DFT results

DFT-r2SCAN predicts that argon trapped by the nitrogen vacancy in hexagonal tantalum(III) nitride in P-6m2, no. 187 (Ar coordinated by 6 Ta and 8 N) (remark: rough, from a coarse k-mesh) has a relaxation volume ΔV_rel of 9.7 Å^3.
r2SCAN+rVV10 gives the ligand transfer F* + HCl → Cl* + HF, which hands Cl to the added Zn atom (originally bonded to 5 F) on ZnF2(110) plus one ZnF2 unit (lateral cell area of 1.65 nm²) (remark: not checked against measurements; the product has a lower form) a ΔE (separated reactants → separated products) of 0.03 eV and an E_des(product) of 0.95 eV.